dehydroxylated pyrophyllite (Al2Si4O11) (P-1), (001) surface, ending in 2 O over O; r2SCAN+rVV10; surface energy per unit area: 0.12 J/m²
Ba3WO6 (R-3), (21-34) surface, Ba termination above Ba2O6; DFT-r2SCAN; surface energy per unit area: 0.57 J/m²
Ba5Hf4S13 (I4/mmm), (102) surface, BaS termination above HfS2; r2SCAN+rVV10; surface energy per unit area: 0.81 J/m²
InV2O6 (P-1), (010) surface, O termination above V; r2SCAN+U; surface energy per unit area: 0.85 J/m²
Cu2Si (Immm), (001) surface, half a plane of Si termination above Cu; DFT-r2SCAN; surface energy per unit area: 1.34 J/m²
TiNb5C4 (C2/m), (001) surface, half a plane of Nb termination above Nb and C; DFT-r2SCAN; surface energy per unit area: 2.76 J/m²
CaHf2Rh3 (P4/mmm), (100) surface, ending in half a plane of CaHf2 over 3 Rh; DFT-r2SCAN; surface energy per unit area: 2.07 J/m²
La3InTe2 (Immm), (103) surface, La3InTe2 termination above La3InTe2; r2SCAN+rVV10; surface energy per unit area: 0.69 J/m²
Ca4(CN2)N2 (Pnma), (101) surface, Ca termination above N, N (out of CN), Ca, C (out of CN) and N; DFT-r2SCAN; surface energy per unit area: 0.82 J/m²
VAs2 (C2/m), (20-1) surface, As termination above As and V; DFT-r2SCAN; surface energy per unit area: 0.97 J/m²
TiS2 (R-3m), (0001) surface, ending in S over Ti; r2SCAN+rVV10; surface energy per unit area: 0.11 J/m²
Bi4As2S3 (P-3m1), (0001) surface, S termination above Bi; r2SCAN+rVV10; surface energy per unit area: 0.15 J/m²
LiNb3O8 (P2_1/c), (10-1) surface, 4 O termination above Nb; DFT-r2SCAN; surface energy per unit area: 1.05 J/m²
ScTiCu4 (P4/mmm), (100) surface, half a plane of ScCu2 termination above TiCu2; DFT-r2SCAN; surface energy per unit area: 2.21 J/m²
Na2ZnV2O7 (P-42_1m), (101) surface, O (out of 3 O) termination above Na, 2 O (out of 3 O) and V; DFT-r2SCAN; surface energy per unit area: 0.43 J/m²
Mg2Rh3Te (P-3m1), (10-10) surface, MgRh termination above RhTe; DFT-r2SCAN; surface energy per unit area: 1.07 J/m²